Simulation summary

With r²SCAN, we obtain for the (11-1) face of monoclinic AsBCs3P [Cc, #9] a γ_surf of 0.17 J/m^2.